crystal & functional & gate voltage [V] & capacitance-equivalent thickness [nm] \\
\hline
Cl|Ge5Si1|NC at −3% strain with 6×10¹² electrons per cm² & DFT (r2SCAN) & -0.116 & 1.66 \\